Computed values

Cd2S4SeZn3 (space group R3m), substitutional As on the S site (AsS) (site 1 of 4), 25% As substitution; MS2; computed HOMO-LUMO gap 0.000 eV
PtSi2Zr (space group Pmn21); LDA (remark: doubtful: it includes the strain energy of another functional's geometry); formation energy -0.79 eV per atom
(1 0 0) MoSi6VW surface (space group Fmm2), 6.7-Å-thick slab; PBE; computed bandgap energy 0.00 eV
TiTaSi2 (space group P-6m2); PBEsol; atomic volume 15.2 Å³ per atom
AsBeLi, slab model of the (100) surface, thickness t ≈ 9 Å (ordered-cell indices), In substitution at the outermost Li sites; PBE; DOS near EF (about ±0.2 eV) 0.173 states/eV per atom
(1 1 0) IrRu surface (space group P4/mmm), 3.8-Å-thick slab; PBEsol; DOS near EF (about ±0.2 eV) 1.851 states/eV per atom
Al2AsSb (space group C222); HSE06@PBE; computed largest Eg near the Fermi energy 1.714 eV; computed HOMO-LUMO gap 1.714 eV
Si; PBE; polycrystalline longitudinal sound velocity 8.698 km/s; polycrystalline transverse sound velocity 5.243 km/s; Debye temperature from elastic constants 631.3 K; vs expt.: longitudinal speed of sound = 8429 m/s, or 8.429 km/s, transverse speed of sound = 5845 m/s (diamond, 298 K), Debye temperature = 625 K (diamond, mean value)
Al2As3Ga (space group P3m1), neutral vacant Al site (VAl) (site 2 of 2), 24-atom host supercell, chemical potentials taken from the elemental phases; PBE (remark: doubtful: it includes the strain energy of another functional's geometry); formation energy E_f 3.44 eV
Ge2O2S4Sn (space group P1); PBE; formation energy -0.57 eV per atom
(0 1 0) MnP-type TeZr surface (space group Pnma), 9.3-Å-thick slab; PBEsol; specific surface energy 1.14 J/m2
Bi2O2Se (space group I4/mmm); WC; computed largest Eg near the Fermi energy 0.326 eV; computed HOMO-LUMO gap 0.326 eV